Calculations on the Cl_Cu substitutional defect at the Σ5(210)[001] STGB in fcc Cu (0 K tensile test normal to the GB at fixed cross section, one Cl solute per 0.14 nm² of GB, bicrystal model with 30 sites, 3.6 Å smallest width and 12 Å GB spacing, elongation relative to the clean bicrystal, tension positive) with RPBE yield a σn at ε = 18% of 0.8 GPa, a σn at ε = 21% of 2.9 GPa, a σn at ε = 24% of 5.4 GPa, a σn at ε = 27% of 7.4 GPa, a σn at ε = 30% of 9.2 GPa and a σn at ε = 33% of 10.6 GPa.